Simulation summary

With PBEsol ΔSCF on r2SCAN+rVV10 geometries, we obtain for a surface N atom (bonded to 5 Ta, and to W of the adsorbate; 0.5 Å below the adsorbate-free surface's top heavy atom) beside intact adsorbed WF6 on bare cubic TaN(100), distorted (coverage 0.65 per nm²) (remark: its lab check passed, but had no case like this; the thin slab distorts; the surface is metastable, as it has a lower form; a lower magnetic state wasn't used; the slab is probably too thin, so it may be 0.4 eV off; a bond of the surface opens) a core-level N 1s binding energy (from the Fermi level, calibrated to one measured line) of 397.80 eV and a core-level N 1s binding-energy shift (relative to the substrate's own line) of -0.83 eV.

Calculations on an added N atom (bonded to 1 Si at 1.69 Å and 1 Ta at 1.78 Å with an angle of 129°; 2.0 Å into the amorphous SiO2 from the electrode's outer plane) at interstitial N (2.0 Å into the amorphous SiO2 from the electrode's outer plane) in a stack of amorphous SiO2 between TaN(001) electrodes with 4.0 more O per nm² with r2SCAN ΔSCF (remark: atoms' shifts narrowly missed their lab check; one small model of the interface; atoms move off their sites) yield a core-level N 1s binding energy (from the Fermi level, calibrated to one measured line) of 395.94 eV and a core-level N 1s binding-energy shift (relative to the mean line inside the electrode without the defect) of -2.10 eV.

Calculations on an N atom (in Cl2H3N2Si; bonded to 2 H and N; accepting an H bond from N, donating an H bond to N) of the adsorbed product of the step N-SiCl3* + N2H4 → N-SiCl2(NHNH2)* + HCl (earlier: SiCl4 binds at N-H and loses Cl as HCl) on NH2- and NH-covered beta-phase Si3N4(0001) (6.0 and 6.0 per nm², respectively) (coverage 0.67 per nm²) with PBEsol ΔSCF on r2SCAN+rVV10 geometries (remark: its lab check passed, but had no case like this; the product may have lower forms) yield a core-level N 1s binding energy (from the vacuum level of the adsorbate-free surface, calibrated to one measured line) of 404.46 eV and a core-level N 1s binding-energy shift (relative to the substrate's own line) of 3.91 eV.

With HSE06 ΔSCF on r2SCAN+rVV10 geometries, we obtain for a surface N atom (bonded to N and 4 Al; 0.9 Å below the adsorbate-free surface's top heavy atom) beside reacted F2 (split into 2 × F (on Al)) on pristine AlN(10-10) (coverage 1.08 per nm²) (remark: its lab check passed, but had no case like this; other products may be lower) a core-level N 1s binding energy (from the vacuum level of the adsorbate-free surface, calibrated to one measured line) of 401.98 eV and a core-level N 1s binding-energy shift (relative to the substrate's own line) of 0.86 eV.

With HSE06 ΔSCF, we obtain for an added N atom (bonded to 3 Si at 1.83 to 1.85 Å; 1.8 Å into the Si from the interface) at a Si dangling bond (backed by three Si) with N in place of the Si (charge 0; 1.8 Å into the Si from the interface) in a stack of nitrided SiO2 on (001) silicon (remark: atoms' shifts narrowly missed their lab check; one small model of the interface) a core-level N 1s binding energy (from the valence band maximum of Si, calibrated to one measured line) of 397.20 eV.

Calculations on an N atom (in C6H18N3Zr; bonded to 2 C and Zr; one of 3 alike) of the adsorbed product of the step O-H* + Zr(NMe2)4 → O-Zr(NMe2)3* + HNMe2 on hydroxylated hexagonal (wurtzite) ZnO(10-10) with terminal OH at 3.0, bridging OH at 3.0 and H2O at 3.0 per nm² (coverage 0.75 per nm²) with PBEsol ΔSCF on r2SCAN+rVV10 geometries (remark: its lab check passed, but had no case like this; the product may have lower forms) yield a core-level N 1s binding energy (from the vacuum level of the adsorbate-free surface, calibrated to one measured line) of 402.23 eV.

Calculations on an N atom (bonded to 2 C, and to Al of the surface; one of 2 alike) of intact adsorbed Sn(NMe2)4 on adsorbate-free Al(111) (coverage 0.91 per nm²) with PBEsol ΔSCF on r2SCAN+rVV10 geometries (remark: its lab check passed, but had no case like this; partly dissociated, with a bond stretched by over 18%; at best metastable, as a reacted form is lower) yield a core-level N 1s binding energy (from the Fermi level, calibrated to one measured line) of 398.16 eV.

With HSE06 ΔSCF on r2SCAN+rVV10 geometries, we obtain for an N atom (bonded to 2 C and Si, and to In of the surface; one of 2 alike) of intact adsorbed SiMe2(NMe2)2 on adsorbate-free In2O3(111) in the bixbyite structure (coverage 0.56 per nm²) (remark: its lab check passed, but had no case like this) a core-level N 1s binding energy (from the vacuum level of the adsorbate-free surface, calibrated to one measured line) of 404.93 eV.

With PBEsol ΔSCF on r2SCAN+rVV10 geometries, we obtain for an N atom (in C4H13AlN; bonded to 3 C and Al) of the adsorbed product of the step O-H* + AlH3(NEtMe2) → O-AlH2(NEtMe2)* + H2 on surface-hydroxylated (0001) α-Al2O3 (areal density of bridging OH = 15.3 nm⁻²) (coverage 0.73 per nm²) (remark: its lab check passed, but had no case like this; the product may have lower forms) a core-level N 1s binding energy (from the vacuum level of the adsorbate-free surface, calibrated to one measured line) of 404.56 eV.

Calculations on an N atom (bonded to 2 C and Mo, and to Ru of the surface; one of 2 alike) of intact adsorbed Mo(NtBu)2(NMe2)2 on O(2×2)/Ru(0001) surface with hcp-site O at 1/4 ML coverage (coverage 0.57 per nm²) with RPBE ΔSCF on r2SCAN+rVV10 geometries (remark: its lab check passed, but had no case like this) yield a core-level N 1s binding energy (from the Fermi level, calibrated to one measured line) of 398.03 eV.

Calculations on an N atom (bonded to 6 Ta at 2.17 to 2.29 Å; bonded to the added Ta; in the electrode's outer plane) at Ta on Al's site (2.4 Å into the amorphous Al2O3 from the electrode's outer plane) in a stack of amorphous Al2O3 between TaN(001) electrodes with 4.8 more O per nm² with LAK ΔSCF on r2SCAN geometries (remark: atoms' shifts narrowly missed their lab check; one small model of the interface; the stack has a lower, rebuilt form) yield a core-level N 1s binding energy (from the Fermi level, calibrated to one measured line) of 397.79 eV and a core-level N 1s binding-energy shift (relative to the mean line inside the electrode without the defect) of -0.31 eV.

With RPBE ΔSCF on r2SCAN+rVV10 geometries, we obtain for an N atom (in H3N2; bonded to H and N, and to 2 W of the surface) of the adsorbed product of the step N2H4 → NHNH2* + H* (N2H4 dissociates at a bond to H) on W(110)-(2×1)-O (θ = 1/2, 3-fold hollow sites) (coverage 0.88 per nm²) (remark: its lab check passed, but had no case like this; the product may have lower forms) a core-level N 1s binding energy (from the Fermi level, calibrated to one measured line) of 399.55 eV.

With PBEsol ΔSCF on HSE06 geometries, we obtain for an N atom (bonded to 1 H at 1.02 Å and 3 Si at 1.87 to 1.94 Å; bonded to the added H; 1.0 Å into the 4H-SiC from the interface at the C face (000-1) of 4H-SiC) at interstitial H (charge +1; at the interface at the C face (000-1) of 4H-SiC) in a stack of 4H-SiC substrate with its polar faces covered by nitrided SiO2 (remark: atoms' shifts narrowly missed their lab check; one small model of the interface) a core-level N 1s binding energy (from the valence band maximum of 4H-SiC, calibrated to one measured line) of 399.28 eV.

Calculations on an N atom (in C6H19HfN3; bonded to 2 C and Hf) of reacted Hf(NMe2)4 (split into C6H19HfN3 (with H from the slab, on Hf and O) and C2H7N (with H from the slab, with no bond to the surface)) on hydroxylated m-HfO2(-111) with 2.3 terminal OH, 2.3 bridging OH and 2.3 H2O per nm² (coverage 0.76 per nm²) with r2SCAN ΔSCF on r2SCAN+rVV10 geometries (remark: its lab check passed, but had no case like this; other products may be lower) yield a core-level N 1s binding energy (from the vacuum level of the adsorbate-free surface, calibrated to one measured line) of 402.43 eV.

With LAK ΔSCF on r2SCAN geometries, we obtain for an N atom (bonded to 6 Ti at 2.08 to 2.23 Å; 3.0 Å from the defect's centre; 2.1 Å into the electrode from the electrode's other outer plane) at O on N's site (4.2 Å into the electrode from the electrode's outer plane) in a stack of metal-insulator-metal stack of monoclinic (010) HfO2 with (001) TiN electrodes (remark: atoms' shifts narrowly missed their lab check; one small model of the interface; the stack has a lower, rebuilt form) a core-level N 1s binding energy (from the Fermi level, calibrated to one measured line) of 397.09 eV and a core-level N 1s binding-energy shift (relative to the mean line inside the electrode without the defect) of 0.12 eV.

Calculations on an N atom (in C2H6N; bonded to 2 C, and to 2 Rh of the surface) of the adsorbed product of the step SiMe3(NMe2) → SiMe3* + NMe2* on adsorbate-free Rh(111) (coverage 1.01 per nm²) with r2SCAN ΔSCF on r2SCAN+rVV10 geometries (remark: its lab check passed, but had no case like this; the product may have lower forms) yield a core-level N 1s binding energy (from the Fermi level, calibrated to one measured line) of 398.39 eV.